Simulation summary

At the r2SCAN+rVV10//rev-vdW-DF2 level, CH₂OH adsorbed on the Mo(321) surface with 2.4 preadsorbed Cp ligands per nm² (1.67 nm² cell) (remark: the same calculation in rev-vdW-DF2 missed its lab check on clean surfaces; the layer has a lower arrangement that the search missed; the clean surface's cell may differ in width) shows an adsorption energy difference from the bare surface (positive if weaker) of 0.64 eV.

According to RPBE//rev-vdW-DF2, atomic C adsorbed on Al/Sc-terminated Al3Sc(111) precovered with 13.8 N per nm² (1.16 nm² cell) (remark: the same calculation in rev-vdW-DF2 missed its lab check on clean surfaces; the surface itself rearranges; the layer rearranges into a higher form than its reference, and a lower one may exist; an adsorbed atom has sunk below the surface; an adsorbed state may be short-lived; the layer has a lower arrangement that the search missed; the layer is metastable; the clean surface was searched harder than the layer) has an adsorption energy difference from the bare surface (positive if weaker) of 1.18 eV.